DFT results

| formula | symmetry | system | theory | remark | result |
|---|---|---|---|---|---|
| amorphous In-Zn-O with In:Zn = 1:5 | - | Zn atom (bonded to 3 O and 1 H; to 4 O without the defect; 1.68 Å from the defect) at an O vacancy with one H 4.0 Å away (charge -1; as H on metal; the missing O was bonded to 4 Zn; the metals nearest to the vacant site are In at 1.9 Å, Zn at 2.0 Å, Zn at 2.0 Å, Zn at 2.0 Å and In at 3.2 Å) | LAK on r2SCAN geometries | such values missed their lab check; a learned potential made the glass; it may ionize in a larger cell; metals trap two of the electrons, and in HSE06 such forms are almost never as stable as charge +1 | ⁶⁷Zn C_Q 13.3 MHz |
| argutite (GeO2) | - | Y incorporated on the Ge sublattice, net spin 1 μB at charge 0 and 0 μB at charge -1 | HISS | from an extrapolated curve; such values missed their lab check | E_rel (q = 0, from the q = -1 geometry) 1.41 eV; Huang–Rhys factor S for relaxation in charge state 0 from the geometry of charge state -1 39 |
| hexagonal TaN | P-6m2, no. 187 | decohesion at a (10-10) layer of silicon atoms substituting for tantalum, WC-type structure, 2.95 Si per nm² or 1 per 4 primitive cells of the plane, neutral cell, cut between atomic planes 1.70 Å apart, with N outermost on one side and Ta on the other | r2SCAN | not checked against measurements; r2SCAN probably overstates the clean faces' magnetism | change in unrelaxed cleavage energy per Si atom with respect to the pristine crystal -3.67 eV; maximum traction under rigid separation 44.7 GPa; relative change in peak traction with respect to the pure crystal -28.9 % |
| bare TiN(100) | - | etch step ClF3(g) → Cl (on 1 Ti) + 3 F (each on 1 Ti) (ClF3 breaking its Cl-F bond), 1.16 nm² cell | r2SCAN+rVV10 | - | zero-point contribution to the reaction energy, referenced to the separated reactants and taken to the product 0.00 eV |
| zincblende GaAs | - | As-on-Ga antisite neighboring O incorporated on the As sublattice, charge 0, spin 1/2, about C3v symmetry, nucleus: As with 3 Ga at 2.45 to 2.48 Å and 1 As at 2.49 Å, 2.49 Å from the atom with the most spin, mean of 3 alike | r2SCAN on HSE06 geometries | this charge is never the stable one; the cell is far too small for this state; the isotropic part lacks core polarization; in a test radical the isotropic part was over 25% off the all-electron value | isotropic hyperfine coupling to arsenic-75 123 MHz; ⁷⁵As dipolar hyperfine coupling A_dip (A∥ = A_iso + 2A_dip) 6.84 MHz |
| gaseous TeMe(NiPr2)⁻ | - | doublet, in loosely held pieces, anion of: (diisopropylamido)(methyl)tellurium | ωB97X-D3(BJ) | - | shortest Te–C distance 2.166 Å; d(Te–N) 4.733 Å |
| tin at a Σ7 (321)[-111] symmetrical tilt grain boundary in body-centered cubic molybdenum | - | 1.08 solute atoms per nm² | r2SCAN | this method missed its lab check | minimum segregation energy over all sites, relative to the most stable bulk Mo site (negative if bound) -0.88 eV |
| diamond (C) | - | O at a substitutional site neighboring Sn at a substitutional site, charge +1, spin 1/2, about Cs symmetry, nucleus: C with 3 C at 1.49 to 1.51 Å, with the most spin | r2SCAN on HSE06 geometries | in a test radical the isotropic part was over 25% off the all-electron value | A_iso(¹³C) 175 MHz; axial component b of the carbon-13 hyperfine tensor (A∥ = a + 2b) 75.4 MHz |